Relaxed structures from a DFT study of these cases:
- bis(acetylacetonato)dioxomolybdenum adsorbed on a full inhibitor layer of butanethiol (bound by BuSH → C4H9S* + ½ H2; 5.6 per nm²) on bare TiN(100)
- the reaction MoO2(acac)2 → C10H13MoO6* + H* (by C-H scission, on the surface's metal atoms; MoO2(acac)2 = bis(acetylacetonato)dioxomolybdenum) at a full inhibitor layer of butanethiol (bound by BuSH → C4H9S* + ½ H2; 5.6 per nm²) on bare TiN(100)
- the reaction [C4H9S]* + MoO2(acac)2 → acac* + [C4H9S]MoO2(acac) (MoO2(acac)2 = bis(acetylacetonato)dioxomolybdenum) at a full inhibitor layer of butanethiol (bound by BuSH → C4H9S* + ½ H2; 5.6 per nm²) on bare TiN(100)
- bis(acetylacetonato)dioxomolybdenum adsorbed on a full inhibitor layer of butanethiol (bound by BuSH → C4H9S* + ½ H2; 5.6 per nm²), less one molecule per cell, on bare TiN(100)
- the reaction [C4H9S]* + MoO2(acac)2 → acac* + [C4H9S]MoO2(acac) (MoO2(acac)2 = bis(acetylacetonato)dioxomolybdenum) at a full inhibitor layer of butanethiol (bound by BuSH → C4H9S* + ½ H2; 5.6 per nm²), less one molecule per cell, on bare TiN(100)

They can include metastable forms and reference structures, such as a clean host or a free molecule. Learned potentials proposed many of the starting structures, and made any amorphous part.

A slab (C46H95MoN80O6S9Ti80, net moment 2 μB), relaxed in r2SCAN+rVV10 with the first 80 atoms held:
317
Lattice="13.3585 0 0 0 13.3585 0 0 0 32.5" pbc="T T F"
N 0 0 6
N 6.679 0 6
Ti 4.676 0.668 6
Ti 11.355 0.668 6
N 2.672 1.336 6
N 9.351 1.336 6
Ti 0.668 2.004 6
Ti 7.347 2.004 6
N 5.343 2.672 6
N 12.023 2.672 6
Ti 3.34 3.34 6
Ti 10.019 3.34 6
N 1.336 4.008 6
N 8.015 4.008 6
Ti 6.011 4.676 6
Ti 12.691 4.676 6
N 4.008 5.343 6
N 10.687 5.343 6
Ti 2.004 6.011 6
Ti 8.683 6.011 6
N 0 6.679 6
N 6.679 6.679 6
Ti 4.676 7.347 6
Ti 11.355 7.347 6
N 2.672 8.015 6
N 9.351 8.015 6
Ti 0.668 8.683 6
Ti 7.347 8.683 6
N 5.343 9.351 6
N 12.023 9.351 6
Ti 3.34 10.019 6
Ti 10.019 10.019 6
N 1.336 10.687 6
N 8.015 10.687 6
Ti 6.011 11.355 6
Ti 12.691 11.355 6
N 4.008 12.023 6
N 10.687 12.023 6
Ti 2.004 12.691 6
Ti 8.683 12.691 6
Ti 0 0 8.112
Ti 6.679 0 8.112
N 4.676 0.668 8.112
N 11.355 0.668 8.112
Ti 2.672 1.336 8.112
Ti 9.351 1.336 8.112
N 0.668 2.004 8.112
N 7.347 2.004 8.112
Ti 5.343 2.672 8.112
Ti 12.023 2.672 8.112
N 3.34 3.34 8.112
N 10.019 3.34 8.112
Ti 1.336 4.008 8.112
Ti 8.015 4.008 8.112
N 6.011 4.676 8.112
N 12.691 4.676 8.112
Ti 4.008 5.343 8.112
Ti 10.687 5.343 8.112
N 2.004 6.011 8.112
N 8.683 6.011 8.112
Ti 0 6.679 8.112
Ti 6.679 6.679 8.112
N 4.676 7.347 8.112
N 11.355 7.347 8.112
Ti 2.672 8.015 8.112
Ti 9.351 8.015 8.112
N 0.668 8.683 8.112
N 7.347 8.683 8.112
Ti 5.343 9.351 8.112
Ti 12.023 9.351 8.112
N 3.34 10.019 8.112
N 10.019 10.019 8.112
Ti 1.336 10.687 8.112
Ti 8.015 10.687 8.112
N 6.011 11.355 8.112
N 12.691 11.355 8.112
Ti 4.008 12.023 8.112
Ti 10.687 12.023 8.112
N 2.004 12.691 8.112
N 8.683 12.691 8.112
Ti 4.677 0.659 10.219
Ti 11.38 0.676 10.236
N 2.663 1.337 10.244
Ti 0.647 2.036 10.235
Ti 7.374 2.03 10.233
Ti 3.326 3.351 10.232
N 1.336 4.004 10.239
Ti 6.017 4.648 10.234
Ti 12.708 4.686 10.237
Ti 1.969 5.988 10.222
Ti 8.694 5.992 10.232
N 6.687 6.676 10.249
N 13.356 6.679 10.244
Ti 4.67 7.346 10.2
Ti 11.379 7.352 10.234
N 9.356 8.016 10.246
Ti 0.654 8.658 10.217
Ti 7.345 8.709 10.244
Ti 3.335 10.01 10.216
Ti 6.025 11.353 10.219
Ti 12.662 11.368 10.228
N 4.002 12.013 10.248
Ti 1.983 12.691 10.208
N 0.002 0.008 10.262
N 6.679 0.01 10.263
N 9.361 1.33 10.277
N 5.34 2.661 10.275
N 12.018 2.686 10.267
Ti 10.03 3.343 10.259
N 8.026 4.011 10.269
N 4.005 5.342 10.27
N 10.698 5.348 10.283
N 2.665 8.003 10.251
N 5.337 9.355 10.268
N 12.021 9.361 10.255
Ti 10.026 10.03 10.251
N 1.32 10.679 10.26
N 8.019 10.678 10.262
N 10.672 12.039 10.279
Ti 8.666 12.666 10.253
Ti 2.65 1.33 12.245
N 1.994 5.989 12.23
N 4.722 7.359 12.193
N 6.042 11.371 12.237
N 4.596 0.618 12.255
N 11.43 0.702 12.261
N 0.675 2.028 12.298
N 7.419 2.04 12.265
N 5.965 4.658 12.311
N 12.68 4.688 12.274
Ti 4.002 5.359 12.324
N 8.703 6.031 12.295
Ti 6.687 6.661 12.261
N 11.373 7.365 12.293
Ti 9.371 8.023 12.266
N 7.323 8.641 12.33
N 0.696 8.659 12.299
N 3.257 9.967 12.253
Ti 1.318 10.684 12.274
N 12.666 11.407 12.287
N 2.027 12.674 12.264
N 8.6 12.656 12.292
Ti 6.675 0.006 12.356
Ti 9.366 1.341 12.376
Ti 5.36 2.653 12.361
Ti 12.027 2.688 12.398
N 3.346 3.338 12.364
N 10.02 3.346 12.393
Ti 10.702 5.36 12.351
Ti 2.68 7.998 12.369
Ti 5.278 9.372 12.364
Ti 12.052 9.375 12.425
N 10.037 10.029 12.371
Ti 3.997 12.018 12.354
Ti 10.654 12.058 12.38
Ti 8.033 4.026 12.475
Ti 7.972 10.602 12.53
Ti 0.018 13.348 12.478
Ti 0.028 6.687 12.608
Ti 1.342 4.011 12.659
H 10.496 8.217 14.334
O 1.131 4.173 14.377
O 0.153 6.473 14.359
H 8.921 7.253 14.369
S 10.203 0.154 14.489
S 6.204 1.379 14.454
S 3.756 7.23 14.499
S 4.674 10.985 14.468
S 12.732 9.473 14.714
S 0.994 13.177 14.705
H 3.134 2.199 14.756
S 7.86 4.967 14.756
O 11.165 5.738 14.834
H 4.144 0.227 14.871
H 4.897 3.982 14.896
C 9.768 7.662 14.935
S 7.859 10.165 14.868
H 8.019 12.682 14.909
S 12.151 2.899 15
H 3.264 4.64 15.046
H 2.327 11.054 15.091
H 5.86 8.901 15.305
H 10.516 10.248 15.279
H 9.866 2.331 15.435
H 11.706 11.538 15.375
C 4.928 0.652 15.505
C 4 3.997 15.521
C 3.235 10.62 15.52
C 8.897 12.837 15.536
Mo 13.151 5.064 15.637
C 10.503 6.551 15.581
H 7.277 7.894 15.567
H 3.112 9.54 15.553
C 11.527 10.489 15.616
C 3.4 2.625 15.733
H 9.362 8.351 15.661
C 6.868 8.897 15.721
H 9.253 11.853 15.826
H 12.39 0.26 16.025
C 10.611 2.902 15.985
H 6.424 3.469 15.989
H 5.397 13.174 16.016
H 10.248 3.924 16.05
C 2.932 7.131 16.123
H 2.057 7.783 16.126
H 2.445 2.737 16.234
C 7.329 4.021 16.218
C 0.025 13.228 16.245
H 2.58 6.113 16.276
H 8.105 3.282 16.414
H 8.029 1.178 16.53
C 4.296 1.635 16.464
H 4.291 4.469 16.467
H 13.283 12.183 16.542
C 8.479 0.216 16.787
H 3.461 12.301 16.83
O 0.105 6.808 16.939
H 4.908 7.018 16.936
C 3.472 11.211 16.904
H 6.703 12.367 16.938
H 5.066 2.153 17.042
O 1.164 4.255 16.961
C 10.444 6.513 16.974
H 4.184 8.599 17.011
C 11.67 10.232 17.107
H 3.714 1.055 17.19
H 10.989 1.206 17.227
H 0.581 1.716 17.193
H 6.417 5.7 17.213
C 3.971 7.539 17.161
C 6.816 9.262 17.206
H 11.398 9.189 17.308
H 6.658 10.337 17.294
H 4.472 10.935 17.259
H 1.749 0.417 17.418
H 9.346 0.399 17.416
C 0.676 0.643 17.383
C 10.9 2.287 17.351
O 11.998 4.808 17.362
C 7.125 4.897 17.446
H 12.728 10.316 17.379
H 9.797 7.229 17.45
H 5.941 8.791 17.64
H 8.944 9.162 17.573
H 1.441 11.047 17.575
C 7.493 12.737 17.594
H 11.873 2.626 17.708
H 8.071 5.384 17.709
H 11.1 12.205 17.724
C 11.117 5.617 17.792
H 9.794 11.048 17.757
C 2.44 10.771 17.93
H 8.012 11.844 17.948
C 8.011 8.838 18.047
H 2.452 9.68 17.996
C 10.855 11.17 17.983
H 8.887 2.222 18.113
H 8.029 7.742 18.071
C 1.418 4.547 18.179
C 0.383 6.766 18.174
C 9.858 2.612 18.41
H 5.643 3.645 18.374
H 6.333 0.996 18.456
H 2.284 2.62 18.541
H 9.723 3.692 18.467
H 3.415 3.961 18.54
H 0.616 8.865 18.452
H 12.31 0.35 18.634
C 6.618 4.073 18.629
C 3.607 7.308 18.622
C 0.036 0.255 18.716
C 6.892 0.115 18.781
H 7.283 3.22 18.781
C 0.932 5.663 18.846
H 3.566 6.234 18.822
H 2.605 7.685 18.817
C 2.413 3.653 18.856
H 12.425 8.245 18.939
H 0.229 12.552 18.896
C 0.134 8.025 18.951
C 10.869 5.637 19.275
C 2.7 11.379 19.3
H 2.673 12.47 19.252
H 6.204 12.832 19.338
H 5.589 7.631 19.449
H 7.669 0.452 19.473
H 9.805 5.731 19.5
H 4.563 9.06 19.465
C 7.956 9.37 19.475
H 8.087 10.454 19.503
C 11.095 10.932 19.467
C 4.565 7.976 19.596
H 11.278 4.744 19.742
H 11.37 6.505 19.712
H 10.813 9.915 19.75
H 3.687 11.095 19.673
H 12.15 11.064 19.721
H 10.263 0.958 19.752
H 0.258 2.125 19.79
C 10.214 2.051 19.779
C 0.5 1.066 19.916
H 2.358 3.729 19.94
C 6.498 4.854 19.928
H 5.72 5.614 19.863
H 1.202 5.788 19.885
H 6.998 9.147 19.944
H 0.481 7.955 19.981
H 1.959 11.06 20.039
H 1.58 0.989 20.066
H 11.191 2.408 20.116
H 8.738 8.929 20.097
H 10.513 11.618 20.088
H 7.435 5.362 20.175
H 9.473 2.33 20.533
H 4.289 7.763 20.632
H 0.013 0.722 20.831
H 6.249 4.196 20.764

A slab (C37H79N80O2S8Ti80), relaxed in r2SCAN+rVV10 with the first 80 atoms held:
286
Lattice="13.3585 0 0 0 13.3585 0 0 0 32.5" pbc="T T F"
N 0 0 6
N 6.679 0 6
Ti 4.676 0.668 6
Ti 11.355 0.668 6
N 2.672 1.336 6
N 9.351 1.336 6
Ti 0.668 2.004 6
Ti 7.347 2.004 6
N 5.343 2.672 6
N 12.023 2.672 6
Ti 3.34 3.34 6
Ti 10.019 3.34 6
N 1.336 4.008 6
N 8.015 4.008 6
Ti 6.011 4.676 6
Ti 12.691 4.676 6
N 4.008 5.343 6
N 10.687 5.343 6
Ti 2.004 6.011 6
Ti 8.683 6.011 6
N 0 6.679 6
N 6.679 6.679 6
Ti 4.676 7.347 6
Ti 11.355 7.347 6
N 2.672 8.015 6
N 9.351 8.015 6
Ti 0.668 8.683 6
Ti 7.347 8.683 6
N 5.343 9.351 6
N 12.023 9.351 6
Ti 3.34 10.019 6
Ti 10.019 10.019 6
N 1.336 10.687 6
N 8.015 10.687 6
Ti 6.011 11.355 6
Ti 12.691 11.355 6
N 4.008 12.023 6
N 10.687 12.023 6
Ti 2.004 12.691 6
Ti 8.683 12.691 6
Ti 0 0 8.112
Ti 6.679 0 8.112
N 4.676 0.668 8.112
N 11.355 0.668 8.112
Ti 2.672 1.336 8.112
Ti 9.351 1.336 8.112
N 0.668 2.004 8.112
N 7.347 2.004 8.112
Ti 5.343 2.672 8.112
Ti 12.023 2.672 8.112
N 3.34 3.34 8.112
N 10.019 3.34 8.112
Ti 1.336 4.008 8.112
Ti 8.015 4.008 8.112
N 6.011 4.676 8.112
N 12.691 4.676 8.112
Ti 4.008 5.343 8.112
Ti 10.687 5.343 8.112
N 2.004 6.011 8.112
N 8.683 6.011 8.112
Ti 0 6.679 8.112
Ti 6.679 6.679 8.112
N 4.676 7.347 8.112
N 11.355 7.347 8.112
Ti 2.672 8.015 8.112
Ti 9.351 8.015 8.112
N 0.668 8.683 8.112
N 7.347 8.683 8.112
Ti 5.343 9.351 8.112
Ti 12.023 9.351 8.112
N 3.34 10.019 8.112
N 10.019 10.019 8.112
Ti 1.336 10.687 8.112
Ti 8.015 10.687 8.112
N 6.011 11.355 8.112
N 12.691 11.355 8.112
Ti 4.008 12.023 8.112
Ti 10.687 12.023 8.112
N 2.004 12.691 8.112
N 8.683 12.691 8.112
Ti 4.682 0.655 10.222
Ti 11.383 0.682 10.24
N 2.67 1.33 10.244
Ti 0.65 1.987 10.206
Ti 7.359 2.022 10.244
N 1.337 4.001 10.233
Ti 6.019 4.655 10.241
Ti 12.658 4.662 10.22
Ti 2.019 6.009 10.209
Ti 8.702 6 10.227
N 6.683 6.676 10.24
N 13.351 6.675 10.237
Ti 4.664 7.344 10.211
Ti 11.33 7.359 10.22
Ti 0.66 8.688 10.212
Ti 7.346 8.697 10.212
Ti 3.327 9.999 10.224
Ti 10.047 10.029 10.233
Ti 6.012 11.365 10.218
Ti 12.674 11.373 10.225
Ti 1.993 12.672 10.227
Ti 8.67 12.693 10.242
N 6.678 0.011 10.274
N 9.36 1.332 10.285
N 5.35 2.662 10.283
N 12.016 2.677 10.264
Ti 3.367 3.342 10.261
Ti 10.003 3.347 10.253
N 8.019 4.012 10.263
N 4.014 5.34 10.275
N 10.686 5.347 10.269
N 2.666 8.003 10.255
N 9.344 8.025 10.259
N 5.334 9.358 10.256
N 12.026 9.356 10.261
N 1.323 10.68 10.265
N 8.023 10.686 10.267
N 4 12.006 10.258
N 10.679 12.041 10.273
N 0.005 13.354 10.26
Ti 2.671 1.309 12.243
Ti 1.362 3.997 12.214
Ti 6.679 6.697 12.226
Ti 13.35 6.679 12.216
N 4.722 7.378 12.243
N 7.28 8.675 12.228
N 4.599 0.604 12.254
N 11.423 0.701 12.281
N 0.686 2.012 12.285
N 7.409 2.017 12.288
N 12.712 4.699 12.288
N 1.948 5.976 12.277
N 8.683 6.053 12.31
N 11.351 7.369 12.316
N 0.696 8.635 12.265
Ti 5.306 9.385 12.342
N 3.268 9.962 12.284
N 10.068 10.059 12.328
Ti 1.308 10.656 12.3
Ti 8.022 10.65 12.33
N 6.06 11.373 12.253
N 12.666 11.383 12.289
N 2.024 12.655 12.313
N 8.604 12.662 12.273
Ti 6.64 0.022 12.381
Ti 9.366 1.308 12.381
Ti 5.349 2.67 12.4
Ti 12.04 2.689 12.407
N 3.341 3.329 12.442
N 10.013 3.333 12.359
N 5.997 4.687 12.362
Ti 3.993 5.361 12.385
Ti 10.676 5.363 12.427
Ti 2.693 7.968 12.369
Ti 9.363 8.042 12.376
Ti 12.034 9.36 12.437
Ti 4.01 11.976 12.373
Ti 10.688 12.058 12.386
Ti 8.024 4.019 12.521
Ti 0.026 13.355 12.471
O 12.197 2.99 14.34
O 10.749 5.474 14.381
S 5.992 1.45 14.539
S 3.612 6.868 14.55
H 6.635 7.923 14.459
S 4.868 10.907 14.524
S 10.158 13.338 14.529
S 8.781 8.978 14.597
H 1.66 3.81 14.72
S 12.99 9.304 14.669
S 7.804 4.278 14.841
S 0.762 13.091 14.774
H 7.924 12.475 14.888
H 3.639 1.613 15.045
H 1.122 2.161 15.102
C 12.927 3.658 15.149
H 4.21 13.299 15.095
C 7.448 7.9 15.205
H 1.369 6.324 15.277
H 7.826 6.874 15.252
H 2.917 9.732 15.35
C 4.449 0.962 15.393
C 0.983 3.212 15.357
H 9.989 3.409 15.353
H 8.747 2.176 15.453
C 11.351 5.556 15.496
H 11.773 11.202 15.47
H 9.175 11.418 15.533
C 8.861 12.46 15.459
H 2.838 11.467 15.647
C 8.982 3.208 15.718
C 3.497 10.594 15.693
H 4.544 3.735 15.837
C 12.467 4.777 15.836
C 2.355 6.323 15.753
H 12.609 1.242 15.915
H 10.955 9.699 15.889
C 11.931 10.191 15.856
H 2.602 5.297 16.03
H 11.091 7.581 16.043
C 13.096 0.302 16.177
H 12.293 12.942 16.335
H 1.315 3.415 16.376
C 10.851 6.592 16.444
H 9.763 6.526 16.483
C 6.859 8.329 16.538
H 6.578 9.385 16.478
H 13.04 5.097 16.694
H 5.928 7.763 16.673
H 2.114 8.222 16.734
H 8.214 0.67 16.795
C 4.582 1.062 16.918
C 4.778 3.63 16.901
C 8.622 13.015 16.853
H 5.866 3.591 16.968
C 2.347 7.188 17.005
C 4.018 10.399 17.114
H 6.718 12.064 17.081
H 5.623 0.871 17.194
H 1.512 0.988 17.187
C 8.89 3.393 17.227
H 4.398 9.381 17.233
C 12.572 10.223 17.232
H 0.157 10.776 17.17
H 4.871 11.066 17.281
H 3.989 0.258 17.37
C 0.594 0.439 17.425
H 3.038 2.471 17.401
H 4.442 4.54 17.404
H 11.272 6.484 17.443
H 3.352 7.191 17.442
H 9.575 13.084 17.39
H 10.324 1.817 17.534
C 4.126 2.396 17.511
H 8.797 4.457 17.473
H 12.833 9.2 17.535
H 7.973 2.917 17.596
H 0.329 6.849 17.646
H 8.699 8.65 17.61
C 7.663 12.124 17.631
H 10.978 3.426 17.707
C 7.76 8.098 17.742
H 8.064 11.104 17.657
H 0.917 12.804 17.749
H 8.028 7.036 17.794
C 10.104 2.809 17.943
C 1.339 6.693 18.039
H 2.086 10.066 18.007
H 11.399 11.863 17.983
H 2.635 11.724 18.073
H 12.921 2.137 18.248
H 1.461 5.61 18.174
C 2.969 10.687 18.18
H 10.731 10.287 18.348
C 11.672 10.848 18.292
C 13.232 1.137 18.572
H 4.315 2.375 18.59
H 12.307 0.597 18.807
H 7.023 0.283 19.045
C 7.081 8.515 19.04
H 6.793 9.569 19.01
C 7.424 12.624 19.048
H 6.168 7.934 19.201
H 1.318 8.462 19.296
C 9.913 2.722 19.449
C 1.469 7.385 19.389
H 1.658 1.805 19.604
C 3.501 10.463 19.588
H 13.285 11.434 19.613
H 6.717 11.991 19.588
H 8.357 12.641 19.618
H 9.083 2.056 19.698
H 3.848 9.435 19.717
C 12.338 10.889 19.661
C 0.746 1.241 19.816
H 2.462 7.226 19.815
H 4.347 11.124 19.792
H 10.807 2.343 19.949
H 9.685 3.704 19.873
H 7.729 8.367 19.905
H 12.558 9.88 20.018
H 0.735 7.006 20.103
H 1.048 0.251 20.166
H 2.736 10.655 20.344
H 11.708 11.379 20.406
H 0.226 1.74 20.635

A molecule (C9H16MoO4S), relaxed in r2SCAN+rVV10:
31
C9H16MoO4S
C -3.25 -0.845 -4.437
C -3.414 -0.709 -2.929
C -2.13 -1.043 -2.175
C -2.3 -0.889 -0.674
S -0.808 -1.338 0.282
H -2.467 -0.179 -4.805
H -2.97 -1.865 -4.71
H -4.173 -0.6 -4.964
H -4.22 -1.364 -2.583
H -3.719 0.313 -2.681
H -1.818 -2.067 -2.405
H -1.324 -0.386 -2.515
H -3.081 -1.558 -0.304
H -2.57 0.135 -0.414
Mo 0.704 0.436 -0.095
O 1.674 0.093 -1.435
O -0.503 1.505 -0.619
C 2.732 -1.721 3.252
C 2.323 -0.529 2.448
O 1.672 -0.769 1.388
C 2.666 0.768 2.856
C 2.322 1.886 2.115
C 2.763 3.255 2.515
O 1.611 1.852 1.041
H 1.832 -2.241 3.586
H 3.277 -2.415 2.611
H 3.34 -1.454 4.113
H 3.247 0.9 3.757
H 1.885 3.89 2.649
H 3.353 3.244 3.428
H 3.348 3.692 1.704
